DFT results

| formula | space group | case | functional | remark | result |
|---|---|---|---|---|---|
| perovskite CaTiO$_3$ with 2 substitutional Nb_Ti and 1 V_Ca in 8 formula units | - | stress-free P1 cell, most stable ordering found, pseudocubic frame with a ≤ b ≤ c | DFT-LDA | not checked against measurements; the cell is polar, so this may be a frozen ferroelectric's response; includes local shifts around the defects | ionic dipole moment per unit volume from formal charges 12.6 μC/cm² |
| gaseous HfF4(NH3) | - | name: amminetetrafluorohafnium | ωB97M-V//ωB97X-D3(BJ) | not checked against measurements; the ion is at best metastable | vertical detachment energy of the anion (weakly bound fragments) 2.34 eV |
| In-Ga-Zn oxide (amorphous, 2:2:1 metal atomic ratio) | - | Ga atom (bonded to 4 O at 1.82 to 1.87 Å), defect-free, melt-quenched sample 3 | r2SCAN with semicore states | such values missed their lab check; a learned potential made the glass | ⁷¹Ga quadrupolar coupling constant C_Q -13.7 MHz |
| gaseous CFBr | - | name: bromofluoromethylene | ωB97X-D3(BJ) | - | C Hirshfeld charge 0.02 e; F Hirshfeld charge -0.01 e; Br Hirshfeld charge -0.01 e |
| As-doped 2H-WSe$_2$ (P63/mmc) with 1.56% of Se sites substituted (5.0×10²⁰ cm⁻³) | - | bulk layered compound, periodic impurities in the neutral charge state, lattice vectors from r2SCAN+rVV10 before doping, SOC off | TASK on r2SCAN+rVV10 geometries | not checked against measurements | cell volume times rms matrix element of the dopant potential between valence states separated by 0.95 Å⁻¹ and lying 0.27 eV from the band edge 9 eV Å³ |
| zinc-blende InP | F-43m | vacancy of P, charge 0, spin 1/2, about D2d symmetry, nucleus: In with 4 P at 2.56 to 2.57 Å, 4.33 Å from the atom with the most spin, mean of 8 alike | r2SCAN on HSE06 geometries | this charge is never the stable one; a mean over unlike nuclei or directions; the isotropic part lacks core polarization; in a test radical the isotropic part was over 25% off the all-electron value | indium-115 isotropic HFC constant 63.5 MHz; ¹¹⁵In dipolar hyperfine coupling T (A∥ = A$_{iso}$ + 2T) 4.18 MHz |
| HfF$_4$(100) facet | - | reaction HfH2* + F* + SiH4(g) → HfH3* + SiH3F(g) at a top Hf atom (originally bonded to 6 F), 1.52 nm² supercell | HSE06-D3(BJ)//r2SCAN+rVV10 | not checked against measurements | ΔE of ligand uptake 0.97 eV |
| a free-standing (-101) film of 8 cation layers cut from monoclinic (P21/c) HfO2 | - | 2×1 cell, bare | r2SCAN+rVV10 | not checked against measurements | avg. cation Bader charge, cation layer no. 1 from surface, avg. of both faces 2.58 e; avg. cation Bader charge, cation layer no. 2 from surface, avg. of both faces 2.65 e; avg. cation Bader charge, cation layer no. 3 from surface, avg. of both faces 2.65 e; avg. cation Bader charge, cation layer no. 4 from surface, avg. of both faces 2.65 e |
| a-InGaO (In:Ga = 1:5) | - | In atom (bonded to 4 O; to 5 O without the defect; 3.18 Å from the defect) at an O vacancy holding two H (charge +2; as one H on metal and a hydroxyl; the missing O was bonded to 1 In and 3 Ga; nearest metals Ga at 1.9 Å, Ga at 2.2 Å, Ga at 2.3 Å, In at 2.5 Å and Ga at 3.6 Å) | r²SCAN | such values missed their lab check, which had only other elements; a learned potential made the glass | quadrupole coupling constant C_Q of ¹¹⁵In 156 MHz; quadrupolar asymmetry 0.33 |
| gas-phase reaction Hf(CH3)2Cp2 + cyclo[NHSiH2NHSiH2] → Hf(NHSiH2NHSiH2CH3)(CH3)Cp2 | - | second reactant: a molecular model of a silazane ring of two Si; surface modeled: silicon nitride | ωB97X-D3(BJ) | - | q$_{Hirshfeld}$(Hf) in the product 0.56 e; Hirshfeld partial charge on Si at the reaction center of the product 0.36 e |
| Si | - | Al–C complex (AlSi–CSi), charge -1, C3v symmetry, atom: the defect's C, with 3 Si and 1 Al as neighbours | r²SCAN | - | maximum eigenvalue of the atom's 3×3 on-site Hessian block (all other atoms frozen) 15.1 eV/Å²; middle eigenvalue of the on-site force-constant matrix with all other atoms held fixed 14.8 eV/Å²; lowest eigenvalue of the single-atom Hessian (all other atoms frozen) 13.0 eV/Å² |
| fluorinated α-Al$_2$O$_3$(0001) (15.3 bridging F nm⁻²) after exchange of 2.9 O nm⁻² for 2 F apiece | - | 1.37 nm² supercell | rev-vdW-DF2//r2SCAN+rVV10 | a rebuilt layer, which a real surface needn't reach | vacuum level shift relative to the unmodified surface, referenced to the electrostatic potential deep in the slab 1.00 eV |